First-principles data

| compound | system | theory | remark | result |
|---|---|---|---|---|
| α-cristobalite SiO2(101) with 4.9 single silanols per nm² | reaction Mg-O-H* + TiCl4 → Mg-O-TiCl3* + HCl (next cycle's ligand exchange; following O-H* + MgCp2 → O-Mg(C5H5)* + CpH and then O-Mg(C5H5)* + H2O → O-Mg(OH)* + CpH; the grafted Mg is bonded to two O and one OH of the surface), 1.63 nm² cell | r2SCAN+rVV10 | the reference surface relaxed to a lower form; the starting fragment isn't quite the equation's | highest occupied level of the slab (after the step, with any gaseous product gone, relative to vacuum) -7.78 eV; lowest unoccupied level of the slab (after the step, with any gaseous product gone, relative to vacuum) -3.76 eV; change in the cell's outward dipole (after the step, with any gaseous product gone, from the surface before the step) -0.81 e Å |
| amorphous Si3N4 with surface concentrations [F] = 4.3 nm⁻² and [NH] = 4.3 nm⁻² | etch step (*N)2(*NH)SiF + H2O(g) → (*N)2SiF(OH)···*NH2 (H2O adding across the Si-N back bond (to *NH)), Si with F at 1.59 Å and N at 1.69, 1.80 and 1.84 Å in the initial state, 1.16 nm² per cell | r2SCAN+rVV10 | one patch of a glass that a learned potential made; one site of one small amorphous model; the surface is metastable, as it has a lower form | highest occupied level of the slab (before the step, relative to vacuum) -6.24 eV; lowest unoccupied level of the slab (before the step, relative to vacuum) -2.20 eV; change in the cell's outward dipole (at the transition state, from the surface before the step) 0.18 e Å; Hirshfeld charge of the reacting Si atom (at the transition state) 0.54 e |